Simulation summary

Q: What does r2SCAN+rVV10 give for Y2AgBi4 (P-4m2)?
A: The elastic shear modulus is 25.7 GPa, the Young's modulus is 67.9 GPa, the transverse contraction ratio is 0.32, the ρ is 9.37 g/cm^3, the inverse volume compressibility is 62.5 GPa and the universal anisotropy is 0.42.

Q: What does DFT (r2SCAN) give for Gd2S3-type yttrium oxide?
A: The elastic shear modulus is 74.4 GPa, the Young's modulus is 193 GPa, the transverse contraction ratio is 0.29, the ρ is 5.86 g/cm^3, the inverse volume compressibility is 153 GPa and the universal anisotropy is 0.42.
Experimentally, Y2O3 (Ia-3) has a Young's modulus of 171.91 GPa (ceramic, dynamic elastic sphere resonance) and a Poisson's ratio of 0.299 (polycrystal, 293 K). Experimentally, Y2O3 (cubic, Ia-3) has a shear modulus of 65.5 GPa (polycrystal, 298 K, resonance), a density of 5.03 g/cm³ (X-ray density) and a bulk modulus of 150 GPa.

Q: What does r2SCAN+rVV10 give for TiGeTe4 (Cmc21)?
A: The elastic shear modulus is 20.5 GPa, the Young's modulus is 49.9 GPa, the transverse contraction ratio is 0.22, the ρ is 6.17 g/cm^3, the inverse volume compressibility is 25.8 GPa and the universal anisotropy is 1.2.

Q: What does DFT (r2SCAN) give for Sr2Ir2In3Sn (Cm)?
A: The elastic shear modulus is 32.7 GPa, the Young's modulus is 83.6 GPa, the transverse contraction ratio is 0.28, the ρ is 8.73 g/cm^3, the inverse volume compressibility is 59.2 GPa and the universal anisotropy is 0.88.

Task: estimate the DFT (r2SCAN) result for Ca2Rh3IrAs4 (P-4m2).
Answer: elastic shear modulus 40.0 GPa, Young's modulus 109 GPa, transverse contraction ratio 0.36, ρ 8.19 g/cm^3, inverse volume compressibility 133 GPa and universal anisotropy 0.25

Q: What does DFT (r2SCAN) give for Fe2Ni6Cu (C2/m)?
A: The elastic shear modulus is 89.1 GPa, the Young's modulus is 233 GPa, the transverse contraction ratio is 0.31, the ρ is 8.93 g/cm^3, the inverse volume compressibility is 204 GPa and the universal anisotropy is 1.3.

Task: estimate the r2SCAN+rVV10 result for La6Sb5P (C2/m).
Answer: elastic shear modulus 35.0 GPa, Young's modulus 87.9 GPa, transverse contraction ratio 0.25, ρ 6.07 g/cm^3, inverse volume compressibility 59.6 GPa and universal anisotropy 1.3

Q: What does DFT (r2SCAN) give for YNiPdGe2 (I-4m2)?
A: The elastic shear modulus is 44.8 GPa, the Young's modulus is 120 GPa, the transverse contraction ratio is 0.34, the ρ is 7.74 g/cm^3, the inverse volume compressibility is 124 GPa and the universal anisotropy is 0.32.

Task: estimate the DFT (r2SCAN) result for Sr2MgIn (Cmcm).
Answer: elastic shear modulus 17.4 GPa, Young's modulus 43.1 GPa, transverse contraction ratio 0.24, ρ 3.75 g/cm^3, inverse volume compressibility 27.2 GPa and universal anisotropy 0.95

Q: What does r2SCAN+U give for Ba3Fe2RuO9 (P63mc)?
A: The elastic shear modulus is 59.7 GPa, the Young's modulus is 155 GPa, the transverse contraction ratio is 0.30, the ρ is 6.34 g/cm^3, the inverse volume compressibility is 126 GPa and the universal anisotropy is 0.38.

Q: What does DFT (r2SCAN) give for BaLaGaO4 (P212121)?
A: The elastic shear modulus is 49.1 GPa, the Young's modulus is 128 GPa, the transverse contraction ratio is 0.30, the ρ is 6.33 g/cm^3, the inverse volume compressibility is 106 GPa and the universal anisotropy is 0.34.

Task: estimate the r2SCAN+rVV10 result for Hg3SeS2 (Cc).
Answer: elastic shear modulus 12.8 GPa, Young's modulus 35.8 GPa, transverse contraction ratio 0.40, ρ 7.73 g/cm^3, inverse volume compressibility 58.7 GPa and universal anisotropy 1.7

Q: What does DFT (r2SCAN) give for CaAgGa3 (I4mm)?
A: The elastic shear modulus is 26.0 GPa, the Young's modulus is 68.8 GPa, the transverse contraction ratio is 0.32, the ρ is 5.95 g/cm^3, the inverse volume compressibility is 63.1 GPa and the universal anisotropy is 0.66.

Q: What does r2SCAN+U give for Sr3CaMn2FeO10 (I4mm)?
A: The elastic shear modulus is 96.0 GPa, the Young's modulus is 239 GPa, the transverse contraction ratio is 0.24, the ρ is 5.26 g/cm^3, the inverse volume compressibility is 155 GPa and the universal anisotropy is 0.06.

Task: estimate the r2SCAN+rVV10 result for C8H22CeCl3O3 (P-1).
Answer: elastic shear modulus 5.4 GPa, Young's modulus 14.1 GPa, transverse contraction ratio 0.30, ρ 1.83 g/cm^3, inverse volume compressibility 10.7 GPa and universal anisotropy 2.0

Task: estimate the DFT (r2SCAN) result for Pd14InSb (P4/mmm).
Answer: elastic shear modulus 44.2 GPa, Young's modulus 122 GPa, transverse contraction ratio 0.38, ρ 11.6 g/cm^3, inverse volume compressibility 174 GPa and universal anisotropy 2.2

Task: estimate the DFT (r2SCAN) result for Y5RuAu2 (Pbam).
Answer: elastic shear modulus 21.6 GPa, Young's modulus 59.0 GPa, transverse contraction ratio 0.36, ρ 7.76 g/cm^3, inverse volume compressibility 70.4 GPa and universal anisotropy 0.75

Q: What does DFT (r2SCAN) give for MgAlGe (Pnma)?
A: The elastic shear modulus is 28.3 GPa, the Young's modulus is 74.4 GPa, the transverse contraction ratio is 0.31, the ρ is 3.73 g/cm^3, the inverse volume compressibility is 66.6 GPa and the universal anisotropy is 0.52.

Q: What does DFT (r2SCAN) give for HgZnS2 (Pmn21)?
A: The elastic shear modulus is 23.3 GPa, the Young's modulus is 62.5 GPa, the transverse contraction ratio is 0.34, the ρ is 6.09 g/cm^3, the inverse volume compressibility is 66.4 GPa and the universal anisotropy is 1.1.

Q: What does DFT (r2SCAN) give for Y2Ta2C3 (C2/m)?
A: The elastic shear modulus is 91.4 GPa, the Young's modulus is 229 GPa, the transverse contraction ratio is 0.25, the ρ is 8.72 g/cm^3, the inverse volume compressibility is 154 GPa and the universal anisotropy is 0.17.

Task: estimate the DFT (r2SCAN) result for Sr2Rh4InGe3 (P-4m2).
Answer: elastic shear modulus 38.8 GPa, Young's modulus 104 GPa, transverse contraction ratio 0.35, ρ 7.86 g/cm^3, inverse volume compressibility 113 GPa and universal anisotropy 0.26

Task: estimate the DFT (r2SCAN) result for Ti2Ag (I4/mmm).
Answer: elastic shear modulus 49.3 GPa, Young's modulus 130 GPa, transverse contraction ratio 0.32, ρ 6.60 g/cm^3, inverse volume compressibility 121 GPa and universal anisotropy 2.3

Task: estimate the DFT (r2SCAN) result for Sr2In3Sn (Cm).
Answer: elastic shear modulus 20.0 GPa, Young's modulus 51.2 GPa, transverse contraction ratio 0.28, ρ 5.84 g/cm^3, inverse volume compressibility 38.8 GPa and universal anisotropy 0.82

Task: estimate the DFT (r2SCAN) result for titanium monoselenide (TiSe) (Pnma).
Answer: elastic shear modulus 68.4 GPa, Young's modulus 169 GPa, transverse contraction ratio 0.24, ρ 5.99 g/cm^3, inverse volume compressibility 108 GPa and universal anisotropy 0.49